Calculated properties

| Compound | Case | Theory | Remark | Initial-state chemical shift of the O 1s binding energy from its mean in the defect-free film [eV] | Change in the atom's initial-state O 1s binding energy on introducing the defect [eV] |
|---|---|---|---|---|---|
| InGaZnO$_{4}$ (amorphous, low density, 5.53 g/cm³) | O atom (bonded to 3 In; 3.50 Å from the defect) at interstitial H (charge +1; as a hydroxyl; nearest metals In at 2.7 Å, In at 2.7 Å, Ga at 2.9 Å, In at 3.6 Å and Ga at 4.0 Å) | r²SCAN | not checked against measurements; a learned potential made the glass; without the cell's charged background, about 0.2 eV higher per unit of positive charge; with the core hole its sign may differ | -0.20 | 0.06 |